Computed values

Within optB88-vdW on rev-vdW-DF2 geometries, an ordered monolayer of the thiol C12H23F3S (R-SH → RS* + ½ H2, R = 12,12,12-trifluorododecyl) on clean nickel (111) surface (3.85 molecules per nm², 1 per cell) (remark: not checked against measurements; uncertain by about 0.2 μB) is found to have a Δμ$_{spin}$ of the ferromagnetic slab (coated − uncoated) of -0.3 μB per molecule.